Simulation summary

r2SCAN run on BPS4 (I-4), (100) surface, 5.3 Å film finished: mean nearest-neighbour distance = 1.930 Å, vertical distance between the film's topmost and bottommost nuclei = 3.369 Å, shortest nearest-neighbor distance = 1.836 Å